Relaxed structures from a DFT study of these cases:
- a 2-atom In cluster on Si(111), with one CH3 on each top Si atom
- a single In adatom on Si(111), with one CH3 on each top Si atom
- a 3-atom In cluster on Si(111), with one CH3 on each top Si atom
- a 4-atom In cluster on Si(111), with one CH3 on each top Si atom
- a 5-atom In cluster on Si(111), with one CH3 on each top Si atom
- a 6-atom In cluster on Si(111), with one CH3 on each top Si atom

They can include metastable forms and reference structures, such as a clean host or a free molecule. Learned potentials proposed many of the starting structures, and made any amorphous part.

A slab (C9H36In6Si54), relaxed in r2SCAN+rVV10 with the first 27 atoms held:
105
Lattice="11.531 0 0 -5.7655 9.9861 0 0 0 29.4" pbc="T T F"
H 1.919 1.111 2
H 5.762 1.111 2
H 9.606 1.111 2
H -0.003 4.44 2
H 3.841 4.44 2
H 7.684 4.44 2
H -1.925 7.769 2
H 1.919 7.769 2
H 5.762 7.769 2
Si 1.919 1.111 3.496
Si 5.762 1.111 3.496
Si 9.606 1.111 3.496
Si -0.003 4.44 3.496
Si 3.841 4.44 3.496
Si 7.684 4.44 3.496
Si -1.925 7.769 3.496
Si 1.919 7.769 3.496
Si 5.762 7.769 3.496
Si 3.841 0.002 4.28
Si 7.684 0.002 4.28
Si 11.528 0.002 4.28
Si 1.919 3.33 4.28
Si 5.762 3.33 4.28
Si 9.606 3.33 4.28
Si -0.003 6.659 4.28
Si 3.841 6.659 4.28
Si 7.684 6.659 4.28
Si 3.839 0.004 6.63
Si 7.684 0.003 6.629
Si 11.524 0.004 6.629
Si 1.916 3.331 6.631
Si 5.76 3.331 6.631
Si 9.605 3.328 6.629
Si -0.004 6.659 6.629
Si 3.838 6.66 6.631
Si 7.682 6.66 6.63
Si -0.007 2.222 7.423
Si 3.836 2.224 7.42
Si 7.68 2.222 7.42
Si -1.928 5.548 7.412
Si 1.916 5.551 7.422
Si 5.758 5.551 7.419
Si -3.853 8.882 7.412
Si -0.004 8.881 7.411
Si 3.837 8.88 7.421
Si -0.006 2.225 9.776
Si 3.835 2.226 9.771
Si 7.683 2.224 9.772
Si -1.925 5.55 9.758
Si 1.916 5.55 9.774
Si 5.756 5.555 9.771
Si -3.852 8.886 9.759
Si -0.004 8.88 9.758
Si 3.836 8.884 9.774
Si -1.931 7.773 10.53
Si 1.914 1.114 10.568
Si 5.756 1.113 10.553
Si 9.601 1.116 10.573
Si -0.009 4.445 10.568
Si 3.837 4.444 10.572
Si 7.68 4.447 10.554
Si 1.913 7.772 10.561
Si 5.76 7.776 10.56
C -1.939 7.763 12.427
C 1.909 1.103 12.473
C 5.737 1.105 12.464
C 9.589 1.112 12.48
C -0.022 4.442 12.474
C 3.831 4.442 12.479
C 7.681 4.441 12.466
C 1.892 7.777 12.469
C 5.762 7.762 12.468
H 4.715 0.987 12.831
H 8.28 3.609 12.844
H -1.336 6.945 12.826
H 6.361 6.928 12.841
H -2.949 7.646 12.824
H 0.872 7.666 12.844
H -1.536 8.691 12.839
H 2.505 0.275 12.864
H 6.337 0.282 12.858
H 10.188 0.289 12.875
H 0.896 0.995 12.863
H 8.573 1.001 12.866
H 2.324 2.031 12.873
H 6.139 2.041 12.861
H 9.998 2.043 12.877
H 0.578 3.621 12.87
H 4.432 3.619 12.872
H -1.038 4.33 12.858
H 2.816 4.33 12.866
H 6.666 4.338 12.856
H 0.379 5.374 12.875
H 4.239 5.373 12.874
H 8.103 5.371 12.855
H 2.49 6.958 12.876
H 4.749 7.651 12.862
H 2.296 8.714 12.859
H 6.183 8.685 12.872
In 5.346 0.96 16.043
In 8.064 4.572 16.042
In 6.713 7.228 16.1
In 0.933 8.29 16.096
In -1.277 6.508 16.198
In -2.606 9.007 16.201

A slab (C9H36In6Si54), relaxed in r2SCAN+rVV10 with the first 27 atoms held:
105
Lattice="11.531 0 0 -5.7655 9.9861 0 0 0 29.4" pbc="T T F"
H 1.919 1.111 2
H 5.762 1.111 2
H 9.606 1.111 2
H -0.003 4.44 2
H 3.841 4.44 2
H 7.684 4.44 2
H -1.925 7.769 2
H 1.919 7.769 2
H 5.762 7.769 2
Si 1.919 1.111 3.496
Si 5.762 1.111 3.496
Si 9.606 1.111 3.496
Si -0.003 4.44 3.496
Si 3.841 4.44 3.496
Si 7.684 4.44 3.496
Si -1.925 7.769 3.496
Si 1.919 7.769 3.496
Si 5.762 7.769 3.496
Si 3.841 0.002 4.28
Si 7.684 0.002 4.28
Si 11.528 0.002 4.28
Si 1.919 3.33 4.28
Si 5.762 3.33 4.28
Si 9.606 3.33 4.28
Si -0.003 6.659 4.28
Si 3.841 6.659 4.28
Si 7.684 6.659 4.28
Si 3.838 0.003 6.633
Si 7.681 0.003 6.632
Si 11.525 0.003 6.632
Si 1.916 3.332 6.632
Si 5.759 3.332 6.633
Si 9.604 3.331 6.632
Si -0.005 6.661 6.633
Si 3.837 6.66 6.632
Si 7.681 6.662 6.633
Si -0.007 2.224 7.425
Si 3.835 2.224 7.427
Si 7.679 2.223 7.424
Si -1.93 5.552 7.424
Si 1.914 5.553 7.427
Si 5.757 5.552 7.425
Si -3.851 8.882 7.426
Si -0.008 8.881 7.427
Si 3.834 8.88 7.424
Si -0.007 2.225 9.777
Si 3.833 2.225 9.779
Si 7.68 2.223 9.776
Si -1.927 5.556 9.776
Si 1.915 5.557 9.78
Si 5.756 5.557 9.777
Si -3.852 8.885 9.778
Si -0.006 8.882 9.781
Si 3.835 8.883 9.774
Si 1.91 1.117 10.581
Si 5.754 1.117 10.574
Si 9.6 1.115 10.571
Si -0.009 4.446 10.572
Si 3.834 4.445 10.574
Si 7.677 4.445 10.564
Si -1.933 7.775 10.574
Si 1.913 7.776 10.581
Si 5.754 7.778 10.573
C 1.904 1.118 12.487
C 5.75 1.125 12.48
C 9.597 1.109 12.474
C -0.028 4.442 12.479
C 3.831 4.449 12.481
C 7.672 4.441 12.474
C -1.947 7.766 12.481
C 1.904 7.775 12.487
C 5.748 7.778 12.476
H -1.048 4.319 12.849
H 2.514 0.303 12.88
H 6.383 0.329 12.878
H 10.208 0.296 12.868
H 0.892 0.997 12.876
H 4.743 0.987 12.877
H 8.586 0.987 12.867
H 9.99 2.046 12.873
H 2.304 2.055 12.877
H 6.132 2.076 12.858
H 0.574 3.624 12.878
H 4.448 3.638 12.875
H 8.281 3.622 12.863
H 2.822 4.326 12.878
H 6.655 4.321 12.857
H 0.365 5.378 12.881
H 4.23 5.391 12.864
H 8.068 5.38 12.867
H -1.339 6.948 12.874
H 2.527 6.97 12.881
H 6.356 6.963 12.873
H -2.965 7.641 12.857
H 0.892 7.637 12.872
H 4.737 7.657 12.87
H -1.554 8.701 12.884
H 2.287 8.718 12.88
H 6.149 8.713 12.872
In 7.35 2.316 15.896
In 5.672 5.159 15.899
In -1.714 3.766 15.953
In -3.389 6.606 15.954
In 6.456 3.702 18.281
In -2.58 5.168 18.338

A slab (C9H36In6Si54), relaxed in r2SCAN+rVV10 with the first 27 atoms held:
105
Lattice="11.531 0 0 -5.7655 9.9861 0 0 0 29.4" pbc="T T F"
H 1.919 1.111 2
H 5.762 1.111 2
H 9.606 1.111 2
H -0.003 4.44 2
H 3.841 4.44 2
H 7.684 4.44 2
H -1.925 7.769 2
H 1.919 7.769 2
H 5.762 7.769 2
Si 1.919 1.111 3.496
Si 5.762 1.111 3.496
Si 9.606 1.111 3.496
Si -0.003 4.44 3.496
Si 3.841 4.44 3.496
Si 7.684 4.44 3.496
Si -1.925 7.769 3.496
Si 1.919 7.769 3.496
Si 5.762 7.769 3.496
Si 3.841 0.002 4.28
Si 7.684 0.002 4.28
Si 11.528 0.002 4.28
Si 1.919 3.33 4.28
Si 5.762 3.33 4.28
Si 9.606 3.33 4.28
Si -0.003 6.659 4.28
Si 3.841 6.659 4.28
Si 7.684 6.659 4.28
Si 3.84 0.003 6.628
Si 7.685 0.002 6.627
Si 11.527 0.003 6.628
Si 1.917 3.33 6.63
Si 5.761 3.33 6.63
Si 9.607 3.329 6.628
Si -0.002 6.658 6.628
Si 3.84 6.659 6.63
Si 7.684 6.66 6.629
Si -0.004 2.22 7.417
Si 3.839 2.222 7.414
Si 7.684 2.221 7.412
Si -1.925 5.547 7.407
Si 1.919 5.548 7.414
Si 5.761 5.55 7.412
Si -3.849 8.881 7.407
Si -0.002 8.88 7.405
Si 3.84 8.879 7.412
Si -0.004 2.221 9.77
Si 3.835 2.223 9.765
Si 7.685 2.22 9.763
Si -1.923 5.548 9.754
Si 1.917 5.546 9.766
Si 5.758 5.551 9.762
Si -3.848 8.882 9.754
Si -0.004 8.877 9.752
Si 3.839 8.882 9.763
Si 5.759 1.111 10.541
Si 7.684 4.442 10.541
Si -1.928 7.768 10.529
Si 1.917 7.768 10.544
Si 5.763 7.772 10.543
Si 1.917 1.11 10.559
Si 9.604 1.112 10.561
Si -0.006 4.441 10.559
Si 3.84 4.441 10.56
C -1.926 7.765 12.428
C 1.923 1.104 12.464
C 5.759 1.103 12.453
C 9.601 1.11 12.468
C -0.008 4.442 12.464
C 3.844 4.443 12.467
C 7.685 4.446 12.453
C 1.907 7.769 12.453
C 5.771 7.772 12.452
H 6.37 0.281 12.833
H 4.745 0.981 12.839
H 6.164 2.038 12.848
H 8.285 3.621 12.844
H 6.669 4.344 12.842
H 8.105 5.381 12.834
H -1.319 6.95 12.828
H 2.51 6.95 12.85
H 6.377 6.946 12.833
H -2.933 7.648 12.832
H 0.887 7.65 12.828
H -1.524 8.696 12.834
H 2.306 8.705 12.848
H 6.19 8.704 12.839
H 2.525 0.281 12.855
H 10.207 0.291 12.861
H 0.912 0.993 12.862
H 8.589 0.993 12.861
H 2.335 2.035 12.859
H 10.007 2.043 12.862
H 0.598 3.624 12.859
H 4.449 3.623 12.86
H -1.019 4.327 12.86
H 2.833 4.33 12.863
H 0.396 5.376 12.861
H 4.254 5.376 12.859
H 4.762 7.661 12.854
In 5.69 0.617 15.984
In 7.778 4.913 15.979
In 6.635 7.588 16.016
In 1.068 7.93 16.016
In -1.311 6.44 16.237
In -2.515 9.074 16.24

A slab (C9H36In6Si54), relaxed in r2SCAN+rVV10 with the first 27 atoms held:
105
Lattice="11.531 0 0 -5.7655 9.9861 0 0 0 29.4" pbc="T T F"
H 1.919 1.111 2
H 5.762 1.111 2
H 9.606 1.111 2
H -0.003 4.44 2
H 3.841 4.44 2
H 7.684 4.44 2
H -1.925 7.769 2
H 1.919 7.769 2
H 5.762 7.769 2
Si 1.919 1.111 3.496
Si 5.762 1.111 3.496
Si 9.606 1.111 3.496
Si -0.003 4.44 3.496
Si 3.841 4.44 3.496
Si 7.684 4.44 3.496
Si -1.925 7.769 3.496
Si 1.919 7.769 3.496
Si 5.762 7.769 3.496
Si 3.841 0.002 4.28
Si 7.684 0.002 4.28
Si 11.528 0.002 4.28
Si 1.919 3.33 4.28
Si 5.762 3.33 4.28
Si 9.606 3.33 4.28
Si -0.003 6.659 4.28
Si 3.841 6.659 4.28
Si 7.684 6.659 4.28
Si 3.84 0.002 6.63
Si 7.684 0.003 6.628
Si 11.529 0.001 6.628
Si 1.92 3.332 6.627
Si 5.761 3.333 6.627
Si 9.606 3.332 6.627
Si -0.004 6.66 6.629
Si 3.841 6.659 6.627
Si 7.683 6.659 6.629
Si -0.001 2.222 7.405
Si 3.841 2.222 7.413
Si 7.682 2.224 7.407
Si -1.926 5.55 7.413
Si 1.919 5.551 7.412
Si 5.761 5.55 7.417
Si -3.846 8.877 7.414
Si -0.003 8.879 7.411
Si 3.841 8.877 7.407
Si -0.003 2.221 9.751
Si 3.839 2.223 9.764
Si 7.681 2.226 9.753
Si 1.921 5.55 9.763
Si -1.929 5.552 9.763
Si 5.762 5.551 9.769
Si -3.849 8.876 9.766
Si -0.005 8.879 9.761
Si 3.843 8.877 9.754
Si 1.917 1.11 10.545
Si 5.763 1.113 10.544
Si 9.603 1.113 10.527
Si -0.005 4.44 10.538
Si 1.92 7.772 10.544
Si 3.84 4.44 10.56
Si 7.683 4.44 10.559
Si -1.924 7.769 10.557
Si 5.76 7.77 10.56
C 9.605 1.117 12.427
C -0.005 4.436 12.449
C 1.911 1.113 12.454
C 5.773 1.115 12.453
C 3.83 4.444 12.467
C 7.681 4.439 12.464
C -1.915 7.763 12.465
C 1.923 7.784 12.455
C 5.756 7.778 12.466
H 1.294 0.3 12.842
H 8.998 0.306 12.834
H 6.794 1.017 12.831
H 10.612 0.998 12.831
H 5.357 2.046 12.846
H 1.508 2.055 12.836
H 9.205 2.05 12.828
H -0.616 3.616 12.834
H 1.01 4.316 12.835
H -0.41 5.374 12.838
H -0.898 7.661 12.848
H 2.939 7.683 12.843
H 1.51 8.726 12.827
H 5.185 0.288 12.855
H 2.92 0.993 12.852
H 3.213 3.633 12.86
H 7.073 3.621 12.856
H 4.838 4.32 12.869
H 8.689 4.318 12.865
H 3.432 5.384 12.853
H 7.275 5.373 12.857
H -2.507 6.934 12.858
H 1.321 6.967 12.859
H 5.151 6.96 12.863
H 6.766 7.667 12.864
H -2.33 8.689 12.868
H 5.347 8.713 12.856
In -0.01 4.198 15.942
In 6.648 1.25 16.033
In 1.143 1.518 15.968
In 2.029 8.562 15.97
In 10.255 0.077 16.245
In 9.061 2.702 16.263

A slab (C9H36In6Si54, net moment 2 μB), relaxed in r2SCAN+rVV10 with the first 27 atoms held:
105
Lattice="11.531 0 0 -5.7655 9.9861 0 0 0 29.4" pbc="T T F"
H 1.919 1.111 2
H 5.762 1.111 2
H 9.606 1.111 2
H -0.003 4.44 2
H 3.841 4.44 2
H 7.684 4.44 2
H -1.925 7.769 2
H 1.919 7.769 2
H 5.762 7.769 2
Si 1.919 1.111 3.496
Si 5.762 1.111 3.496
Si 9.606 1.111 3.496
Si -0.003 4.44 3.496
Si 3.841 4.44 3.496
Si 7.684 4.44 3.496
Si -1.925 7.769 3.496
Si 1.919 7.769 3.496
Si 5.762 7.769 3.496
Si 3.841 0.002 4.28
Si 7.684 0.002 4.28
Si 11.528 0.002 4.28
Si 1.919 3.33 4.28
Si 5.762 3.33 4.28
Si 9.606 3.33 4.28
Si -0.003 6.659 4.28
Si 3.841 6.659 4.28
Si 7.684 6.659 4.28
Si 3.841 0.002 6.627
Si 7.684 0.002 6.628
Si 11.527 0.002 6.627
Si 1.919 3.332 6.627
Si 5.763 3.332 6.627
Si 9.604 3.332 6.626
Si -0.003 6.66 6.628
Si 3.841 6.659 6.627
Si 7.684 6.658 6.627
Si -0.004 2.222 7.402
Si 3.842 2.222 7.405
Si 7.684 2.221 7.411
Si -1.925 5.55 7.41
Si 5.763 5.55 7.413
Si 1.92 5.551 7.41
Si -3.846 8.877 7.405
Si -0.002 8.878 7.411
Si 3.841 8.878 7.41
Si -0.007 2.226 9.748
Si 3.844 2.225 9.752
Si 7.682 2.225 9.76
Si -1.927 5.552 9.759
Si 1.92 5.552 9.759
Si 5.763 5.551 9.764
Si -3.846 8.876 9.752
Si -0.002 8.879 9.76
Si 3.84 8.879 9.758
Si 1.918 1.113 10.519
Si 5.762 1.112 10.547
Si 9.606 1.113 10.537
Si -0.003 4.442 10.54
Si 3.84 4.441 10.549
Si -1.924 7.77 10.547
Si 5.764 7.771 10.547
Si 7.686 4.442 10.553
Si 1.92 7.77 10.551
C 1.922 1.12 12.424
C 9.619 1.112 12.444
C 0.007 4.438 12.446
C 5.756 1.113 12.455
C 3.839 4.439 12.457
C 7.688 4.438 12.46
C -1.924 7.771 12.453
C 1.923 7.774 12.457
C 5.777 7.779 12.455
H 1.321 0.302 12.827
H 5.154 0.289 12.844
H 9.015 0.294 12.845
H 2.938 1.007 12.81
H 10.638 0.992 12.82
H 5.34 2.045 12.843
H 9.226 2.048 12.845
H 1.516 2.055 12.815
H -0.589 3.615 12.846
H 3.241 3.613 12.848
H 1.025 4.325 12.826
H -0.396 5.369 12.848
H 3.422 5.369 12.848
H -2.525 6.95 12.848
H -0.912 7.664 12.849
H 2.936 7.666 12.849
H 6.793 7.657 12.835
H -2.336 8.703 12.848
H 1.513 8.708 12.847
H 5.384 8.72 12.845
H 6.767 1.006 12.853
H 7.078 3.622 12.851
H 4.851 4.333 12.853
H 8.7 4.318 12.852
H 7.287 5.374 12.854
H 1.321 6.954 12.853
H 5.168 6.97 12.864
In 3.515 0.867 15.97
In 1.399 3.034 15.997
In 10.877 1.046 16.108
In -4.322 8.875 16.05
In 2.561 2.014 18.566
In 0.499 -0.001 18.676

A slab (C9H36In6Si54, net moment 2 μB), relaxed in r2SCAN+rVV10 with the first 27 atoms held:
105
Lattice="11.531 0 0 -5.7655 9.9861 0 0 0 29.4" pbc="T T F"
H 1.919 1.111 2
H 5.762 1.111 2
H 9.606 1.111 2
H -0.003 4.44 2
H 3.841 4.44 2
H 7.684 4.44 2
H -1.925 7.769 2
H 1.919 7.769 2
H 5.762 7.769 2
Si 1.919 1.111 3.496
Si 5.762 1.111 3.496
Si 9.606 1.111 3.496
Si -0.003 4.44 3.496
Si 3.841 4.44 3.496
Si 7.684 4.44 3.496
Si -1.925 7.769 3.496
Si 1.919 7.769 3.496
Si 5.762 7.769 3.496
Si 3.841 0.002 4.28
Si 7.684 0.002 4.28
Si 11.528 0.002 4.28
Si 1.919 3.33 4.28
Si 5.762 3.33 4.28
Si 9.606 3.33 4.28
Si -0.003 6.659 4.28
Si 3.841 6.659 4.28
Si 7.684 6.659 4.28
Si 3.841 0.001 6.627
Si 7.686 0 6.627
Si 11.529 0.001 6.627
Si -1.923 3.33 6.626
Si 1.919 3.33 6.626
Si 5.763 3.331 6.626
Si -0.002 6.657 6.626
Si 3.841 6.658 6.627
Si 7.685 6.659 6.627
Si -0.001 2.22 7.411
Si 3.84 2.22 7.406
Si 7.687 2.221 7.405
Si -1.924 5.549 7.412
Si 1.919 5.548 7.41
Si 5.764 5.549 7.41
Si -3.846 8.877 7.412
Si -0.002 8.875 7.406
Si 3.843 8.877 7.41
Si 0.002 2.221 9.761
Si 3.841 2.223 9.753
Si 7.691 2.222 9.751
Si -1.921 5.548 9.762
Si 1.921 5.549 9.759
Si 5.765 5.55 9.759
Si -3.845 8.876 9.761
Si 0 8.873 9.753
Si 3.845 8.876 9.759
Si 1.924 1.109 10.547
Si 5.767 1.11 10.523
Si 9.611 1.11 10.543
Si 3.843 4.44 10.546
Si 7.687 4.439 10.546
Si -1.921 7.768 10.548
Si 1.923 7.767 10.547
Si 0.001 4.439 10.553
Si 5.766 7.767 10.553
C 5.766 1.107 12.428
C 1.929 1.114 12.455
C 9.597 1.109 12.45
C -0.003 4.437 12.459
C 3.842 4.438 12.45
C 7.675 4.429 12.454
C -1.919 7.772 12.456
C 1.916 7.766 12.452
C 5.763 7.768 12.459
H 2.535 0.294 12.847
H 6.379 0.294 12.822
H 10.197 0.289 12.849
H 4.753 0.98 12.818
H 8.577 0.991 12.824
H 2.342 2.05 12.839
H 6.159 2.045 12.827
H 9.995 2.044 12.849
H 4.445 3.617 12.844
H 8.271 3.603 12.848
H -1.017 4.321 12.847
H 2.83 4.323 12.844
H 6.656 4.319 12.83
H 4.25 5.369 12.847
H 2.521 6.948 12.849
H -1.309 6.957 12.85
H 0.902 7.65 12.839
H 4.749 7.659 12.849
H -1.514 8.71 12.841
H 0.919 1.005 12.854
H 0.602 3.617 12.852
H 0.402 5.371 12.853
H 8.082 5.359 12.857
H 6.363 6.946 12.853
H -2.93 7.657 12.852
H 2.317 8.7 12.851
H 6.174 8.7 12.85
In 3.913 1.709 15.931
In -0.164 9.183 15.935
In 7.976 0.804 16.008
In 6.294 3.309 16.003
In 4.685 0.409 18.523
In 7.076 2.021 18.599

A slab (C9H36In6Si54), relaxed in PBEsol with the first 27 atoms held:
105
Lattice="11.531 0 0 -5.7655 9.9861 0 0 0 29.4" pbc="T T F"
H 1.919 1.111 2
H 5.762 1.111 2
H 9.606 1.111 2
H -0.003 4.44 2
H 3.841 4.44 2
H 7.684 4.44 2
H -1.925 7.769 2
H 1.919 7.769 2
H 5.762 7.769 2
Si 1.919 1.111 3.496
Si 5.762 1.111 3.496
Si 9.606 1.111 3.496
Si -0.003 4.44 3.496
Si 3.841 4.44 3.496
Si 7.684 4.44 3.496
Si -1.925 7.769 3.496
Si 1.919 7.769 3.496
Si 5.762 7.769 3.496
Si 3.841 0.002 4.28
Si 7.684 0.002 4.28
Si 11.528 0.002 4.28
Si 1.919 3.33 4.28
Si 5.762 3.33 4.28
Si 9.606 3.33 4.28
Si -0.003 6.659 4.28
Si 3.841 6.659 4.28
Si 7.684 6.659 4.28
Si -0.002 0.003 6.625
Si 3.84 0.003 6.626
Si 7.684 0.003 6.625
Si -1.925 3.333 6.624
Si 1.921 3.333 6.624
Si 5.761 3.334 6.624
Si -0.003 6.661 6.626
Si 3.841 6.658 6.624
Si 7.684 6.66 6.626
Si 0 2.224 7.4
Si 3.841 2.222 7.408
Si 7.682 2.225 7.4
Si -1.925 5.551 7.408
Si 1.919 5.551 7.407
Si 5.762 5.552 7.41
Si -3.847 8.879 7.407
Si -0.003 8.88 7.406
Si 3.841 8.877 7.4
Si 0 2.226 9.744
Si 7.681 2.228 9.744
Si 3.844 8.878 9.744
Si 3.841 2.222 9.757
Si -1.926 5.553 9.756
Si 1.92 5.551 9.756
Si 5.763 5.553 9.758
Si -3.848 8.878 9.755
Si -0.003 8.882 9.754
Si 1.917 1.113 10.539
Si 5.766 1.115 10.543
Si 9.605 1.114 10.511
Si -0.005 4.443 10.542
Si 3.841 4.442 10.546
Si 7.685 4.443 10.546
Si -1.924 7.773 10.545
Si 1.921 7.773 10.537
Si 5.761 7.772 10.55
C 1.912 1.114 12.448
C 9.604 1.125 12.409
C 1.923 7.78 12.449
C 5.772 1.116 12.454
C -0.001 4.442 12.455
C 3.837 4.441 12.453
C 7.681 4.445 12.451
C -1.922 7.777 12.451
C 5.76 7.78 12.456
H 1.283 0.295 12.835
H 8.98 0.317 12.824
H 2.931 0.983 12.846
H 6.799 1.005 12.841
H 10.618 0.996 12.82
H 1.512 2.064 12.839
H 5.36 2.059 12.846
H 9.21 2.077 12.802
H -0.627 3.62 12.842
H 7.055 3.628 12.844
H 1.023 4.308 12.84
H 3.446 5.397 12.838
H 7.283 5.394 12.842
H -2.536 6.952 12.846
H 1.307 6.955 12.843
H -0.899 7.66 12.843
H 2.948 7.666 12.837
H -2.329 8.721 12.844
H 1.513 8.729 12.832
H 5.167 0.285 12.852
H 3.207 3.631 12.852
H 4.855 4.309 12.85
H 8.697 4.311 12.855
H -0.396 5.392 12.851
H 5.138 6.964 12.857
H 6.78 7.651 12.85
H 5.363 8.729 12.854
In 1.116 1.102 16.042
In 2.051 8.144 16.013
In 6.584 0.782 16.099
In -0.106 3.735 16.079
In 8.991 2.23 16.412
In 4.485 9.633 16.374

A slab (C9H36In6Si54), relaxed in rev-vdW-DF2 with the first 27 atoms held:
105
Lattice="11.531 0 0 -5.7655 9.9861 0 0 0 29.4" pbc="T T F"
H 1.919 1.111 2
H 5.762 1.111 2
H 9.606 1.111 2
H -0.003 4.44 2
H 3.841 4.44 2
H 7.684 4.44 2
H -1.925 7.769 2
H 1.919 7.769 2
H 5.762 7.769 2
Si 1.919 1.111 3.496
Si 5.762 1.111 3.496
Si 9.606 1.111 3.496
Si -0.003 4.44 3.496
Si 3.841 4.44 3.496
Si 7.684 4.44 3.496
Si -1.925 7.769 3.496
Si 1.919 7.769 3.496
Si 5.762 7.769 3.496
Si 3.841 0.002 4.28
Si 7.684 0.002 4.28
Si 11.528 0.002 4.28
Si 1.919 3.33 4.28
Si 5.762 3.33 4.28
Si 9.606 3.33 4.28
Si -0.003 6.659 4.28
Si 3.841 6.659 4.28
Si 7.684 6.659 4.28
Si -0.001 0.004 6.636
Si 3.841 0.004 6.636
Si 7.686 0.004 6.637
Si -1.924 3.334 6.636
Si 1.921 3.333 6.635
Si 5.763 3.333 6.635
Si -0.002 6.66 6.637
Si 3.843 6.659 6.636
Si 7.685 6.66 6.637
Si -0.001 2.225 7.424
Si 3.843 2.224 7.428
Si 7.684 2.225 7.427
Si -1.924 5.553 7.433
Si 1.921 5.551 7.429
Si 5.764 5.551 7.434
Si -3.845 8.879 7.428
Si -0.003 8.88 7.426
Si 3.843 8.878 7.423
Si -0.003 2.227 9.778
Si 3.844 2.228 9.785
Si 7.687 2.227 9.782
Si -1.925 5.555 9.792
Si 1.923 5.55 9.787
Si 5.765 5.552 9.793
Si -3.847 8.88 9.785
Si -0.004 8.882 9.784
Si 3.847 8.881 9.778
Si 1.92 1.116 10.566
Si 5.766 1.116 10.576
Si 9.608 1.114 10.567
Si -0.002 4.445 10.581
Si 3.843 4.444 10.592
Si 7.687 4.442 10.591
Si -1.924 7.776 10.587
Si 1.922 7.774 10.566
Si 5.764 7.772 10.586
C 1.92 1.117 12.483
C 5.767 1.114 12.495
C 9.614 1.115 12.478
C 0.004 4.443 12.501
C 3.836 4.443 12.51
C 7.689 4.441 12.507
C -1.926 7.782 12.505
C 1.923 7.781 12.485
C 5.762 7.779 12.502
H 1.293 0.298 12.867
H 5.158 0.286 12.889
H 8.994 0.304 12.887
H 2.937 0.986 12.881
H 6.79 0.999 12.884
H 10.629 0.984 12.882
H 1.521 2.064 12.875
H 5.357 2.055 12.891
H 9.222 2.06 12.882
H -0.617 3.622 12.891
H 3.218 3.625 12.906
H 7.071 3.622 12.904
H 1.025 4.313 12.89
H 4.854 4.318 12.907
H 8.707 4.312 12.903
H -0.393 5.388 12.902
H 3.437 5.389 12.905
H 7.29 5.386 12.904
H -2.531 6.954 12.903
H 1.304 6.96 12.877
H 5.142 6.963 12.902
H -0.905 7.674 12.898
H 2.944 7.662 12.877
H 6.779 7.653 12.9
H -2.341 8.722 12.898
H 1.518 8.729 12.869
H 5.364 8.725 12.896
In 1.283 0.902 16.111
In 1.976 8.049 16.105
In 6.47 0.755 16.167
In 0.02 3.597 16.162
In 9.008 2.142 16.31
In 4.511 9.508 16.324

A slab (C9H36In6Si54, net moment 2 μB), relaxed in PBEsol with the first 27 atoms held:
105
Lattice="11.531 0 0 -5.7655 9.9861 0 0 0 29.4" pbc="T T F"
H 1.919 1.111 2
H 5.762 1.111 2
H 9.606 1.111 2
H -0.003 4.44 2
H 3.841 4.44 2
H 7.684 4.44 2
H -1.925 7.769 2
H 1.919 7.769 2
H 5.762 7.769 2
Si 1.919 1.111 3.496
Si 5.762 1.111 3.496
Si 9.606 1.111 3.496
Si -0.003 4.44 3.496
Si 3.841 4.44 3.496
Si 7.684 4.44 3.496
Si -1.925 7.769 3.496
Si 1.919 7.769 3.496
Si 5.762 7.769 3.496
Si 3.841 0.002 4.28
Si 7.684 0.002 4.28
Si 11.528 0.002 4.28
Si 1.919 3.33 4.28
Si 5.762 3.33 4.28
Si 9.606 3.33 4.28
Si -0.003 6.659 4.28
Si 3.841 6.659 4.28
Si 7.684 6.659 4.28
Si 3.841 0.001 6.623
Si 7.686 0 6.623
Si 11.529 0.001 6.624
Si -1.923 3.33 6.623
Si 1.919 3.33 6.623
Si 5.763 3.331 6.623
Si -0.002 6.657 6.623
Si 3.841 6.658 6.624
Si 7.685 6.659 6.624
Si -0.001 2.22 7.405
Si 3.84 2.22 7.4
Si 7.687 2.221 7.399
Si -1.924 5.549 7.406
Si 1.919 5.548 7.404
Si 5.764 5.549 7.404
Si -3.846 8.877 7.405
Si -0.002 8.875 7.4
Si 3.843 8.877 7.404
Si 3.841 2.223 9.744
Si 7.691 2.222 9.743
Si 0 8.873 9.744
Si 0.002 2.221 9.752
Si -1.921 5.548 9.754
Si 1.921 5.549 9.75
Si 5.765 5.55 9.751
Si -3.845 8.876 9.753
Si 3.845 8.876 9.751
Si 1.924 1.109 10.537
Si 5.767 1.11 10.513
Si 9.611 1.11 10.533
Si 0.001 4.439 10.543
Si 3.843 4.44 10.536
Si 7.687 4.439 10.536
Si -1.921 7.768 10.538
Si 1.923 7.767 10.537
Si 5.766 7.767 10.543
C 1.929 1.114 12.445
C 5.766 1.107 12.417
C 9.597 1.109 12.439
C -0.003 4.437 12.449
C 3.842 4.438 12.44
C 7.675 4.429 12.443
C -1.919 7.772 12.445
C 1.916 7.766 12.441
C 5.763 7.768 12.449
H 2.572 0.31 12.838
H 6.417 0.31 12.813
H 10.234 0.305 12.84
H 4.748 0.939 12.809
H 0.914 0.964 12.845
H 8.573 0.95 12.815
H 2.309 2.074 12.83
H 6.125 2.07 12.818
H 9.962 2.068 12.84
H 0.64 3.634 12.843
H 4.482 3.633 12.835
H 8.308 3.62 12.839
H -1.021 4.28 12.838
H 2.825 4.282 12.835
H 6.652 4.278 12.821
H 0.369 5.395 12.844
H 4.217 5.393 12.838
H 8.049 5.384 12.848
H -1.271 6.973 12.841
H 2.558 6.964 12.84
H 6.401 6.962 12.844
H -2.934 7.616 12.843
H 0.898 7.609 12.83
H 4.744 7.618 12.84
H -1.547 8.735 12.832
H 2.283 8.724 12.842
H 6.141 8.725 12.841
In 3.913 1.709 15.922
In -0.164 9.183 15.926
In 7.976 0.804 15.999
In 6.294 3.309 15.994
In 4.685 0.409 18.514
In 7.076 2.021 18.59
